Calculated properties

compound & space group & case & method & force from third-order IFCs as % of that from second-order IFCs at classical thermal displacements & four-phonon share of heat-carrying phonon scattering in per cent & off-diagonal contribution to lattice thermal conductivity in percent \\
\hline
Y$_2$Ag$_2$Te$_3$Se & Cm & calculated at 300 K & r²SCAN+rVV10 & 23 & 17 & 25 \\